First-principles data

With r2SCAN, we obtain for K3Ru2O6 in R3 a Bader partial charge averaged over K sites of 0.86 e, a Bader partial charge averaged over Ru sites of 1.83 e and a Bader partial charge averaged over O sites of -1.04 e. Calculations on wurtzite CdSe with r2SCAN yield an electronic band gap at the r2SCAN level without SOC of 1.14 eV. As measured, it has a band gap of 1.7 eV (bulk). Calculations on Ba2YbBiO6 in R-3, rhombohedral with r2SCAN yield a Ba 5p orbital occupancy per atom of 5.9, a DOS-weighted average of E − E_VBM over occupied Ba 5p states of -11.07 eV, an Yb 5d orbital occupancy per atom of 1.4, a DOS-weighted average of E − E_VBM over occupied Yb 5d states of -2.82 eV, an Yb 4f orbital occupancy per atom of 13 and a DOS-weighted average of E − E_VBM over occupied Yb 4f states of -1.34 eV. Calculations on SrTa2N4 in Cmcm with r2SCAN yield a hole mass parallel to the c-axis of 0.63 m₀, an a-axis hole mass m_h,a of 0.96 m₀ and a hole mass along the b-axis of 2.4 m₀. With r2SCAN, we obtain for AgGeO(AsO4) in C2/c, monoclinic a minimum As–O interatomic distance of 1.69 Å, a minimum Ge–O interatomic distance of 1.80 Å and a minimum Ag–O interatomic distance of 2.36 Å. With r2SCAN+U, we obtain for LaCe2O4I in P4/mmm, tetragonal a magnitude of the Ce spin magnetic moment with spin-orbit coupling of 0.91 μ_B and a net μ_spin (SOC) of 1.98 μB per formula unit. With r2SCAN+rVV10, we obtain for C17H15N7O in P-1 a C 2p orbital occupancy per atom of 2.7, a DOS-weighted average of E − E_VBM over occupied C 2p states of -5.00 eV, a H 1s orbital occupancy per atom of 0.7, a DOS-weighted average of E − E_VBM over occupied H 1s states of -6.09 eV, an O 2p orbital occupancy per atom of 4.7 and a DOS-weighted average of E − E_VBM over occupied O 2p states of -3.04 eV. With r2SCAN, we obtain for Ag5Au12Al2 in Immm, orthorhombic an Ag 4d orbital occupancy per atom of 9.9, an occupied Ag 4d band center relative to the Fermi level of -4.68 eV, an Au 5d orbital occupancy per atom of 9.7, an occupied Au 5d band center relative to the Fermi level of -4.57 eV, an Al 3p orbital occupancy per atom of 2.5 and an occupied Al 3p band center relative to the Fermi level of -4.38 eV. With r2SCAN, we obtain for HfSiO4 in I41/amd a density of states effective mass for electrons of 10 m₀, a conduction-band effective DOS at 300 K of 8.3e+20 cm⁻³, an energy separation between the two lowest conduction bands of 0.00 eV, an effective mass of holes of 2.4 m₀, a hole density-of-states effective mass of 3.5 m₀ and an effective density of states in the valence band at 300 K of 1.6e+20 cm⁻³. With r2SCAN, we obtain for ScWB2 in P2/c, monoclinic an electric field gradient V_zz at Sc of 2.53 ×10²¹ V/m², an asymmetry parameter of the electric field gradient at Sc of 0.34, a size of the Sc NMR quadrupolar coupling C_Q of 13.4 MHz, a highest ν_NQR(Sc) of 2.84 MHz, an electric field gradient V_zz at W of -8.25 ×10²¹ V/m² and an asymmetry parameter of the electric field gradient at W of 0.56. Calculations on Sc2Fe5C4 in Fmmm, orthorhombic with r2SCAN yield an average interband contribution to Im(ε) in the 800–2500 nm range of 27. Calculations on La2SiAt2 in P-3m1, trigonal with r2SCAN+rVV10 yield an atomic volume of 38.9 Å³/atom.